Calculated properties

compound & symmetry & case & theory & remark & result \\
\hline
Ge4Se3S & P-1 & bismuth replacing selenium, ordered alloy, Wyckoff position 2i, coordinated by 3 Ge at an average distance of 2.57 Å & r2SCAN+rVV10 with HSE06 band edges & a further charge may be stable; this method missed its lab check & highest stable defect charge state 0.00 e; lowest stable charge state -1 e \\
GeAsSe & Pnna & interstitial palladium atom & HSE & a lower state may be missing; a further charge may be stable; this method missed its lab check & highest stable defect charge state 2 e; lowest stable charge state 0.00 e \\
cubic BAs & F-43m & interstitial silver atom & DD-RSH-CAM & a lower state may be missing; this method missed its lab check & highest stable defect charge state 1 e; lowest stable charge state 0.00 e \\
c-BN & - & interstitial platinum atom & r2SCAN with HSE06 band edges & a lower state may be missing; a further charge may be stable & highest stable defect charge state 2 e \\
InAlP2 & P-4m2 & interstitial titanium atom & DD-RSH-CAM & a lower state may be missing; a further charge may be stable; this method missed its lab check & highest stable defect charge state 3 e; lowest stable charge state 0.00 e \\
GaAlSb2 & P-4m2 & interstitial cobalt atom, ordered alloy & DD-RSH-CAM & a lower state may be missing; a charge may not be stable; a further charge may be stable; this method missed its lab check & highest stable defect charge state 2 e \\
Al4Sb3As & P-43m & cobalt replacing aluminum, ordered alloy & DD-RSH-CAM & this method missed its lab check & highest stable defect charge state 0.00 e; lowest stable charge state -1 e \\
zinc-blende ZnS & F-43m & Si on Zn's site & DD-RSH-CAM & - & highest stable defect charge state 2 e \\
HfZrO4 & P-1 & Re on Zr's site, an ordered alloy & r2SCAN with HSE06 band edges & - & highest stable defect charge state 3 e; lowest stable charge state -5 e \\